First-principles data

Compound, Case, Functional, Remark, Mixing energy relative to isostructural HgSbS3 and HgSbSe3 sheets [meV/atom]
Hg2Sb2Se5S, two-dimensional (2D) nanosheet, PBE, doubtful: it includes the strain energy of another functional's geometry, -0.370